| compound | symmetry | system | method | result |
|---|---|---|---|---|
| rhombohedral perovskite lanthanum aluminate | - | Y_La defect | r2SCAN | shortest Y–O separation, defect charge 0 2.38 Å; Y displacement from the ideal lattice site, charge state 0 0.05 Å |
| MgAl2O4 spinel | Fd-3m | Y on Mg's site | DD-RSH-CAM | shortest Y–O separation, defect charge +1 2.06 Å; Y displacement from the ideal lattice site, charge state +1 0.00 Å; shortest Y–O separation, defect charge -1 2.07 Å; Y displacement from the ideal lattice site, charge state -1 0.13 Å |